Computed values

r²SCAN predicts that CoIr8 in I4/mmm has a plasma frequency of 4.79 eV, a Fermi velocity vF (rms) of 3.66 ×10⁵ m/s, a ρ·λ of 8.67 ×10⁻¹⁶ Ω m², a minimum plasma frequency of 4.68 eV, a maximum plasma frequency of 5.03 eV and a figure of merit ρλ along the optimal transport axis of 7.65 ×10⁻¹⁶ Ω m².
r²SCAN gives AlB2-type MoB₂ a plasma frequency of 8.46 eV, a Fermi velocity vF (rms) of 6.96 ×10⁵ m/s, a ρ·λ of 5.14 ×10⁻¹⁶ Ω m², a minimum plasma frequency of 8.13 eV, a maximum plasma frequency of 9.08 eV and a figure of merit ρλ along the optimal transport axis of 4.54 ×10⁻¹⁶ Ω m².